Simulation summary

Within HSE06, cubic antiperovskite manganese copper nitride (remark: not the ground state; without LO-TO splitting) is found to have a highest-frequency Γ mode without LO–TO splitting of 626 cm⁻¹. CuO [P42/mmc] (+4.5% biaxial strain in the (100) plane) was studied in PET-MAD-S 1.6 (machine-learned potential), where its energy difference ΔE with respect to the unstrained lattice equals 44.19 meV atom⁻¹ and its average in-plane stress (σxx + σyy)/2 (tensile > 0) equals 14.26 GPa.